Calculations on an O atom (neighbours Zn at 1.98 Å (which has 4 O), In at 2.14 Å (6 O), In at 2.23 Å (6 O), In at 2.24 Å (6 O)) in amorphous oxide with a metal composition of In:Ga:Zn = 3:1:2 (pristine, quenched model 2, 1 eV broadening, energies calibrated against the measured ZnO peak) with r2SCAN with a full core hole (remark: not checked against measurements; a learned potential made the glass) yield an oxygen K-edge photoabsorption cross section at peak 1 of 4 of 1.04 Mb, a peak absorption cross section at the oxygen K edge (2nd peak out of 4) of 0.74 Mb, an O K-edge absorption cross section at the 3rd of 4 peaks of 0.64 Mb and an O K-edge absorption cross section at the 4th of 4 peaks of 0.36 Mb.
Calculations on the intermediate in the aqueous cleavage of the Ge-O bond of GeH3-OH by H3PO4 (3 further explicit waters, etchant at 1 mol/L, associative path; at this point: adduct) with B3LYP-D4/C-PCM yield a Ge–O(leaving group) distance of 2.256 Å.
With transition-state theory on ωB97M(2)//PBE0-D3(BJ) with Lindemann falloff, we obtain for the gas-phase reaction RuO3 → RuO + O2 (remark: the same calculation in ωB97M-V missed its lab check on main-group rates; the saddle lies below the separated products; far from the other functionals; spin-orbit coupling is treated only roughly; the products need a change of spin) a log10 of the upper limit to the rate constant in s⁻¹ at 300 °C in 100 Pa of N₂ of -33.1.
Calculations on an antiparallel bilayer of CdI2-type PbCl2 on InSe in AbbA CbA stacking (stacking order: bottom → top, anions: uppercase, in-plane lattices: strained to match) with optB86b-vdW (remark: not checked against measurements) yield a Δφ (electrostatic potential in vacuum, above minus below) of 82.3 mV, an interlayer shear mode (SM) frequency for rigid layers of 14.3 cm-1 and a rigid-layer breathing mode frequency of 23.6 cm-1.
Calculations on Sn_6/hydroxylated α-Al₂O₃(0001) with 15.3 μ-OH per nm² (no chemical reaction with the support) with rev-vdW-DF2 (remark: the same calculation in r2SCAN+rVV10 missed its lab check; the flat form isn't level) yield an energy of the heaped or upright form less the flat-lying form of -0.86 eV.
Calculations on the gas-phase dissociative electron attachment e⁻ + c-C4H7F → C4H7 (SMILES [CH]1CCC1) + F⁻ (parent molecule: fluorocyclobutane) with B2GP-PLYP-D3(BJ)//ωB97X-D3(BJ) (remark: not checked against measurements) yield a thermochemical threshold at 0 K of 1.53 eV.
With r2SCAN, we obtain for a Zn atom (bonded to 5 O; 3.97 Å from the defect) at an O vacancy (charge +2; the missing O was bonded to 1 In, 1 Ga and 2 Zn; nearest metals Zn at 1.9 Å, Ga at 2.1 Å, Zn at 2.5 Å, In at 3.0 Å and Ga at 3.1 Å) in amorphous InGaZnO₄ (a-InGaZnO₄) (remark: not checked against measurements; a learned potential made the glass; without the cell's charged background, about 0.2 eV higher per unit of positive charge; with the core hole its sign may differ) a Zn 1s XPS binding energy shift (initial-state approximation) referenced to the mean of all Zn sites in the defect-free film of 0.27 eV and an initial-state zinc 1s core-electron binding energy minus that of the same atom without the defect of 0.10 eV.
Calculations on Ta(HBr)(NH)(ads) → Ta(NH)(ads) + HBr(ads) on ε-TaN(10-11) (N termination) with harmonic transition-state theory on rev-vdW-DF2 (remark: this method missed its lab check on barriers) yield a log10 of the forward rate coefficient in s⁻¹ at 200 °C of 10.9, a log10 of the forward rate coefficient in s⁻¹ at 300 °C of 11.2, a log10 of the forward rate coefficient in s⁻¹ at 400 °C of 11.4 and a log10 kb (s⁻¹ per site, unit coverages) at 300 °C of 9.4.
Calculations on the gas-phase dissociative ionization e⁻ + ZrCp(NMe2)2 → Zr(NMe2)2⁺ + Cp + 2 e⁻ with ωB97M-V//ωB97X-D3(BJ) (remark: not checked against measurements) yield a thermochemical threshold at 0 K of 9.98 eV.
With r2SCAN+rVV10, we obtain for a shorted Al₀.₆₇Sc₀.₃₃N thin-film capacitor (wurtzite structure, (0001) orientation) with TiB₂(0001) electrodes terminated by titanium (t = 8 cation layers, ordered zigzag chains of minority cations, TiB₂ (AlB₂ type) strained to film, monodomain, abrupt interfaces) (remark: not checked against measurements) a mean out-of-plane polar cation–anion off-centring in the bulk material of 0.50 Å.
Calculations on Cr on Si's site in α-quartz SiO2 (space group P3221) (net spin 1 μB at charge +1 and 2 μB at charge 0) with DD-r2SCAN (remark: such values missed their lab check) yield a ΔE_rel at q = +1, initial geometry q = 0 of 1.24 eV, a dimensionless Huang–Rhys coupling constant S for the defect relaxing in charge state +1 from its charge 0 geometry of 19, an energy of the effective phonon mode at charge +1, 1D configuration coordinate for the +1/0 transition of 57 meV, a ΔE_rel at q = 0, initial geometry q = +1 of 1.31 eV, a dimensionless Huang–Rhys coupling constant S for the defect relaxing in charge state 0 from its charge +1 geometry of 20 and an energy of the effective phonon mode at charge 0, 1D configuration coordinate for the +1/0 transition of 57 meV.
Calculations on MoCl5 adsorbed on a full inhibitor layer of butylphosphonic acid (bound by BuPO3H2 → PC4H10O3* + ½ H2; 5.6 per nm²) on TiN(100) (clean surface) (1.78 nm² of surface per supercell) with transition-state theory on r2SCAN+rVV10 (remark: not checked against measurements; the adsorbed precursor is ionized, so this holds only at about one per cell; with estimated vibrations) yield an Arrhenius activation energy Ea,des for desorption of the intact molecule, T = 400 °C of 1.18 eV, a log10 of the pre-exponential factor for molecular desorption in s⁻¹ at 400 °C of 16.8, a base-10 logarithm of the rate constant for desorption of the intact molecule in s⁻¹ at 250 °C of 5.4, a base-10 logarithm of the rate constant for desorption of the intact molecule in s⁻¹ at 400 °C of 8.0 and a base-10 logarithm of the rate constant for desorption of the intact molecule in s⁻¹ at 550 °C of 9.6.